First-principles data

Crystal; Space group; Case; Functional; Remark; Result
[Ba(C2H7O7P2)(H2O)6]⁺ in aqueous solution; -; "dodecahedral, singlet, ligand bound by 2 phosphoryl O, protonated at alcohol O and phosphoryl O ×3; ligand, in any protonation state: 1-hydroxyethane-1,1-diphosphonate"; ωB97M-V/SMD//B3LYP-D4 with no outer waters; -; "HOMO eigenvalue -10.150 eV; lowest unoccupied molecular orbital (LUMO) energy (state may be diffuse) 0.282 eV; implicit solvation energy -360.9 kJ/mol; molecular dipole moment referenced to the center of mass 17.70 D"
the gas-phase protolysis Ti(CH3)Cl3 + HI → Ti(CH3)Cl2I + HCl; -; -; ωB97X-D3(BJ); -; "r_Ti–I (new bond in product 1) 2.52 Å; Mayer bond order of the new Ti-I bond in the first product 1.22; Hirshfeld charge q(Ti) in the first product 0.39 e; H-Cl distance (new bond, second product) 1.28 Å; Mayer bond order of the second product's new hydrogen–chlorine bond 0.99"
the aqueous oxidation of the Si-Sb bond of SiF3-SbH2 (a cluster model of antimony-doped silicon) by H2O2; -; 3 further explicit waters, etchant at 1 mol/L, multistep oxidation; ωB97M-V/SMD//B3LYP-D4; this method missed its lab check; "ΔG‡ at 25 °C (maximum rise in G from the reactants or any prior minimum) 60.1 kJ/mol; log10 k (Eyring, per bond, k in s⁻¹, 25 °C, 1 M etchant) 2.3; log10 of the bimolecular Eyring rate constant per bond (L mol⁻¹ s⁻¹, 25 °C, dilute limit) 2.3"
Mo(PhEt)2 adsorbed on Mo(110) precovered with 4.6 H per nm²; -; 1.75 nm² cell, PhEt: ethylbenzene; rev-vdW-DF2; -; total net Bader charge summed over the adsorbate atoms -0.65 e
ZnInGaO4; R3m; Gd on Zn's site, ordered model, charge +1, no free-carrier scattering, 1e20 defects/cm³, averaged over directions; r²SCAN + T-matrix and Boltzmann transport; "this method missed its lab check on dopants that give free carriers; the defect's scattering is probably a little low; the real, disordered material conducts heat much less well"; phonon thermal conductivity at 300 K with defect-induced force-constant changes but no mass difference 19.1 W m⁻¹ K⁻¹
cubic Ir (iridium); Fm-3m; cleavage fracture along a (111) sheet of H_i defects, hydrogen sheet concentration 31.27/nm², equivalent to 2 in each primitive planar cell, neutral supercell, split at an interlayer distance of 2.22 Å; RPBE on rescaled r²SCAN geometries; "not checked against measurements; the guests by themselves already part the crystal"; "change in the work of rigid separation from the pure host value, per hydrogen atom -0.89 eV; maximum traction under rigid separation (estimated at the r2SCAN peak-traction opening) -1.03 GPa; relative change in peak traction compared with the pure crystal, estimated at the r2SCAN peak opening -102.7 %"
alpha-quartz germanium oxide; -; magnesium substituting for germanium, spin magnetic moments of 1 and 0 μB in charge states +1 and 0, respectively; HISS + one-dimensional multiphonon theory with HSE06 coupling; "it has rearranged away from the named sites; the same atoms are lower as another defect; from an extrapolated curve; such values missed their lab check badly, and real capture can be far faster"; direct nonradiative multiphonon hole capture cross section at T = 300 K, initial charge state 0 5.4e-17 cm²
cubic ScAl; Pm-3m; gold diffusing by the vacancy mechanism, on the Sc sublattice, in a pair with one Sc vacancy; optB86b-vdW on r²SCAN geometries; "the same calculation in r2SCAN missed its lab check; the whole cell distorts, so it may depend on the cell's size; an upper bound"; activation energy of diffusion at a fixed vacancy concentration 1.06 eV
ZrCl4 adsorbed on bare amorphous HfO2; -; coverage 0.84 per nm², intact; ωB97M-V//r²SCAN+rVV10; "not checked against measurements; partly dissociated, with a bond stretched by over 18%; one small patch, and a learned potential made the glass; at best metastable, as a reacted form is lower in r2SCAN+rVV10"; adsorption energy (negative if bound) -3.96 eV
gas-phase TS for protolytic formation of PH2SiH2Cl from SiH2Cl2 and PH3 with release of HCl; -; on the S = 0 spin surface; ωB97X-D3(BJ); -; "imaginary frequency ν‡ (absolute value) 982 cm-1; r_Cl–P (extra reactant–reactant bond) 2.88 Å; Mayer bond index of the additional Cl–P bond joining the two reactants 0.18; net Hirshfeld charge on the first reactant moiety -0.31 e"
GaF3(01-12) at its fivefold site; -; reaction Ga* + 3 F* + CH3CN(g) → Ga vacancy + GaF3(CH3CN)(g) at a top Ga atom (originally bonded to 5 F), lateral cell area of 2.01 nm²; rev-vdW-DF2//r²SCAN+rVV10; not checked against measurements; overall reaction energy per removed atom 2.64 eV
bare bixbyite Y2O3(111); -; "C atom (in C5HF6O2; bonded to 3 F and C; one of 2 alike) of reacted hexafluoroacetylacetone (enol) (split into C5HF6O2 (on Y) and H (on O)), coverage 0.52 per nm²"; r²SCAN on r²SCAN+rVV10 geometries; "other products may be lower; less sure, as electrons probably drifted into a level that the hole pulls down"; "Bader charge of C with the core hole (hole charge included) 0.86 e; increase in the adsorbate's Bader electron population with the core hole (an overestimate of the charge transfer) 0.21"